With HSE06, we obtain for Ca1 O5 Te1 Zn1 (C2/c, #15) a mean distance from Ca to its 7 nearest neighbours of 2.486 Å.